DFT results

formula, case, theory, remark, energy of the crystal that it was cut from relative to the bulk monoclinic (P21/c) phase [meV per cation]
isolated slab with 7 metal-atom layers built from bulk ferroelectric Pca21 HfO2 in the (101) orientation, "polar axis ∥ c, adsorbate-free", PBEsol on r2SCAN+rVV10 geometries, not checked against measurements, 60.0
isolated slab with 2 metal-atom layers built from bulk ferroelectric Pca21 ZrO2 in the (001) orientation, "c is the polar axis, F⁻ adsorption on the positive side and F-for-O substitution on the negative side, each at 1 per 27 Å², sides assigned from the as-cleaved polarization", HSE06 on r2SCAN+rVV10 geometries, not checked against measurements, 62.7
"slab model of the tetragonal Hf0.5Zr0.5O2 (112) surface (P42/nmc, free-standing, 8 cation layers)", "indices in the a, b, c = 3.6, 3.6, 5.2 Å setting, Hf/Zr alternating plane by plane, after adsorption of 3 HCl per side per 37 Å² cell", r2SCAN+rVV10, not checked against measurements, 94.9